Calculated properties

| Crystal | Symmetry | Case | Method | Remark | Result |
|---|---|---|---|---|---|
| amorphous In-Zn oxide (In:Zn = 1:3) | - | Zn atom (bonded to 5 O; to 4 O without the defect; 2.52 Å from the defect) at interstitial H (charge -1; as a hydroxyl; nearest metals Zn at 2.5 Å, Zn at 2.6 Å, Zn at 2.7 Å, Zn at 2.7 Å and Zn at 2.8 Å) | r²SCAN | not checked against measurements; a learned potential made the glass; it may ionize in a larger cell; metals trap two of the electrons, and in HSE06 such forms are almost never as stable as charge +1; includes a lasting rearrangement of the glass; without the cell's charged background, about 0.2 eV higher per unit of positive charge; with the core hole its sign may differ | initial-state zinc 1s core-electron binding energy minus its mean value in the film without defects 0.34 eV; change in the atom's initial-state Zn 1s binding energy on introducing the defect -0.19 eV |
| gaseous [GaH3]2 | - | name: gallium trihydride dimer | G0W0@ωB97X-D3(BJ)//ωB97X-D3(BJ) | not checked against measurements | BE of occupied level 2 (levels counted from the highest, degeneracies grouped) 11.7 eV; BE of occupied level 3 (levels counted from the highest, degeneracies grouped) 11.9 eV; BE of occupied level 4 (levels counted from the highest, degeneracies grouped) 12.0 eV; BE of occupied level 5 (levels counted from the highest, degeneracies grouped) 14.6 eV; BE of occupied level 6 (levels counted from the highest, degeneracies grouped) 18.0 eV; BE of occupied level 7 (levels counted from the highest, degeneracies grouped) 26.4 eV |
| AlAs | F-43m | B_Al at the As core of the 90° Shockley partial dislocation, Burgers vector 1/6⟨112⟩, line along ⟨110⟩, glide plane (111), core structure: glide set, with the double-period reconstruction, one defect per 16.1 Å of line | HSE06 on r2SCAN geometries | not checked against measurements | stable q (core site, EF − EV = Eg/2) 0.00 e; equilibrium charge state q in the bulk for EF = E_VBM + Eg/2 0.00 e; charge transition level ε(0/-3) at the dislocation core, relative to the bulk VBM 1.30 eV |
| amorphous In-Ga mixed oxide with a molar In-to-Ga ratio of 1:5 | - | O atom (bonded to 3 Ga; 2.66 Å from the defect) at an O vacancy holding one H (charge -1; as H on metal; the missing O was bonded to 1 In and 2 Ga; nearest metals Ga at 1.4 Å, Ga at 1.6 Å, In at 2.4 Å, Ga at 2.8 Å and Ga at 3.4 Å) | r²SCAN | such values missed their lab check; a learned potential made the glass; metals trap two of the electrons, and in HSE06 such forms are almost never as stable as charge +1 | ¹⁷O quadrupolar coupling constant C_Q 5.56 MHz; EFG asymmetry parameter η 0.67 |
| hydroxylated monoclinic ZrO2 (001) surface with 7.5 bridging OH/nm², after uptake of 1.9 HF/nm² | - | simulation cell with a 1.07 nm² cross-section parallel to the surface | rev-vdW-DF2//r2SCAN+rVV10 | - | shift of the vacuum level from the unmodified surface, relative to the potential deep in the slab -0.12 eV |
| InGaZnO4 | P2/m | Li_Zn-Hf_In associate, Ga and Zn ordered in rows, charge +1, spin 1/2, on the In site with 6 O at a mean 2.19 Å, about C1 symmetry, nucleus: Zn with 4 O at 1.93 to 1.98 Å, 2.52 Å from the atom with the most spin | PBEsol on HSE06 geometries | - | zinc-67 nuclear quadrupole coupling constant (NQCC) -6.10 MHz; spin-up minus spin-down electron count in the atom's Voronoi cell 0.025 electrons |
| amorphous In-Ga-Zn oxide (In:Ga:Zn = 1:3:6) | - | O atom (bonded to 1 Ga and 3 Zn; 2.96 Å from the defect) at interstitial H (charge +1; as a hydroxyl; nearest metals Ga at 2.5 Å, Zn at 2.6 Å, In at 3.0 Å, Zn at 3.0 Å and Zn at 3.1 Å) | r²SCAN | not checked against measurements; a learned potential made the glass; without the cell's charged background, about 0.2 eV higher per unit of positive charge; with the core hole its sign may differ | initial-state oxygen 1s core-electron binding energy minus its mean value in the film without defects 0.92 eV; change in the atom's initial-state O 1s binding energy on introducing the defect 0.18 eV |
| single interstitial Mg atom in a-Hf41Si11N48 | - | atom relaxed after insertion at the largest voids, unweighted mean over sites | r²SCAN | this method missed its lab check; a learned potential made the glass; single hops understate the barrier to diffusion | Em of the easiest single hop 1.34 eV; E_sol at the saddle point of the easiest hop, referenced to bulk Mg 1.81 eV |
| step in which adsorbed CHCCHCHCHCC and adsorbed O react to give adsorbed CCCHCHCHCC and adsorbed OH on Rh(100) | - | - | optB88-vdW//rev-vdW-DF2 | not checked against measurements | ΔE_rxn (species adsorbed separately) 0.27 eV |
| CoH(PF3)4* → Co(PF3)4* + H* on Si-precovered Co/Si-terminated CoSi(100) (12.8 Si/nm²) | - | 1.56 nm² of surface per periodic cell | r2SCAN+rVV10//rev-vdW-DF2 | this method puts whole depositions too far uphill; the slab's lower magnetic state isn't used | ΔE_rxn (species adsorbed separately) -1.09 eV |
| bare Ir(111) surface | - | band of the Ir-C stretch of CH3 bonded to Ir (one mode per cell) at the reacting site after the step Pt(MeCp)Me3 → Pt(MeCp)Me2* + Me*, cell covering 1.0 square nanometres | r2SCAN+rVV10 | such values missed their lab check in r2SCAN+rVV10; other bonds also changed, which the equation doesn't show; the product may have lower forms | wave number (harmonic) 514 cm⁻¹; vibrational wavenumber in the harmonic approximation with hydrogen exchanged for deuterium 475 cm⁻¹ |
| hydroxylated rutile SnO2(110) with 4.7 on-top OH and 4.7 bridging OH per square nanometre | - | reaction O-H* + O-SnCl3* → (O)2SnCl2* + HCl (later ligand exchange; following O-H* + SnCl4 → O-SnCl3* + HCl; the grafted Sn is bonded to one O and one OH of the surface), cell cross-section 1.29 nm² parallel to the surface | RPBE//r2SCAN+rVV10 | r2SCAN+rVV10 missed its lab check on barriers; sensitive to the slab's thickness | activation energy Ea 0.95 eV; barrier for the back reaction of the adsorbed products 0.21 eV; overall energy barrier including desorption (largest rise from any state to a later one) 0.95 eV |